Within r²SCAN, an added Al atom (bonded to 3 O at 1.83 to 1.92 Å and 1 Ti at 2.88 Å; 2.8 Å into the orthorhombic Hf0.5Zr0.5O2 from the electrode's outer plane that the polarization points towards) at Al on Zr's site (2.8 Å into the orthorhombic Hf0.5Zr0.5O2 from the electrode's outer plane that the polarization points towards) in a stack of TiN(111)–Hf0.5Zr0.5O2–TiN(111) sandwich structure with Hf0.5Zr0.5O2 in the orthorhombic phase (remark: one small model of the interface; the stack's own moments are left out) is found to have an aluminum net charge from Bader partitioning of the ground-state density of 1.58 e and a number of extra electrons on the core-ionised atom in bands within approximately 1 eV of the Fermi level of 0.05.